* Ti in place of one Mo atom 5.2 Å below the Mo(111) surface: rev-vdW-DF2 Δz of Ti from the topmost clean-surface atoms (positive outward) -5.19 Å, off-site displacement of Ti 0.01 Å, distance from the titanium atom to its nearest molybdenum neighbor 2.65 Å, Bader charge on Ti 1.03 e, max. host atom displacement 0.01 Å